Computed values

1. Bi1 In2 Mg2 (P4/mbm, #127): r2SCAN+rVV10 plasma energy 6.34 eV, Fermi-surface rms average of vF 10.0 ×10⁵ m/s, product of resistivity and mean free path 13.1 ×10⁻¹⁶ Ω m², minimum unscreened plasma frequency 5.72 eV, maximum plasma frequency 7.42 eV, product of resistivity and electron mean free path along the most favourable axis 10.3 ×10⁻¹⁶ Ω m²
2. Ag3 Mg2 Zn1 (Cmmm, #65): r²SCAN electronic density of states at the Fermi level N(EF) 0.23 per eV per atom
3. Ba1 Mg2 Pt2 (I4/mmm, #139): r²SCAN average Bader volume of Ba 25.4 Å3, average Bader volume of Mg 6.9 Å3, average Bader volume of Pt 37.3 Å3
4. As3 F1 Sr6 (Cmc2_1, #36): r2SCAN+rVV10 magnetic moment per atom 0.18 Bohr magnetons per atom